- tetragonal WB (001)/cubic GeTe (100) stack: r2SCAN+rVV10 (remark: this method failed a lab check: work of separation) work of interfacial separation 1.70 J m-2
- Ta (110) on a ZrO$_{2}$ ($\bar{1}$11) (baddeleyite type) substrate: r2SCAN+rVV10 film–substrate separation 1.41 Å
- orthorhombic SrBi$_{2}$Ta$_{2}$O$_{9}$ (100) grown on zinc-blende BeTe (100): r2SCAN+rVV10 with HSE06 band edges VBO (SrBi$_{2}$Ta$_{2}$O$_{9}$ − BeTe) -3.32 eV, CBO (SrBi$_{2}$Ta$_{2}$O$_{9}$ − BeTe) -1.97 eV
- Mg (10$\bar{1}$0)/SnSe monolayer contact: r2SCAN+rVV10 unrelaxed interfacial cleavage energy 0.778 J m-2, vertical separation d$_{z}$ at the interface 2.425 Å, contact work function 3.710 eV, vacuum level (VL) shift due to the added sheet 0.173 eV
- tetragonal SrO2 (001) on cubic K2PtCl6 (100): r2SCAN+rVV10 with HSE06 band edges VBO (SrO$_{2}$ − K$_{2}$PtCl$_{6}$) 0.63 eV, CBO (SrO$_{2}$ − K$_{2}$PtCl$_{6}$) 2.41 eV
- F-43m ScPtSb(100) on Fd-3m Ge(100): r2SCAN+rVV10 with HSE06 band edges VBO (ScPtSb − Ge) 0.12 eV, CBO (ScPtSb − Ge) 0.22 eV
- HfSi2 on Si(001), with segregated S: DFT (r2SCAN) interfacial energy γ 0.80 J m-2
- Ru (0001) on a GeO$_{2}$ (100) (rutile type) substrate: r2SCAN+rVV10 with HSE06 band edges n-type Schottky barrier height 0.83 eV
- hexagonal AlN (11$\bar{2}$0) covered by tetragonal Nb$_{5}$Te$_{4}$ (110): r2SCAN+rVV10 with HSE06 band edges (remark: this method failed a lab check: a barrier's change between two metals on one substrate) n-type Schottky barrier height 2.72 eV, p-type Schottky barrier height 2.92 eV
- cubic CoSi (110)/pyrochlore Lu$_{2}$Sn$_{2}$O$_{7}$ (110) stack: r2SCAN+rVV10 (remark: this method failed a lab check: work of separation) work of interfacial separation 1.44 J m-2
- chalcopyrite AgInTe$_{2}$ (001) covered by trigonal Sc$_{2}$C (01$\bar{1}$1): r2SCAN+rVV10 with HSE06 band edges (remark: this method failed a lab check: a barrier's change between two metals on one substrate) n-type Schottky barrier height -0.04 eV, p-type Schottky barrier height 0.84 eV
- interface between Ir$_{2}$P and AlGaN$_{2}$ (0001): r2SCAN with HSE06 band edges (remark: this method failed its lab check) n-type Schottky barrier height 1.77 eV, p-type Schottky barrier height 2.41 eV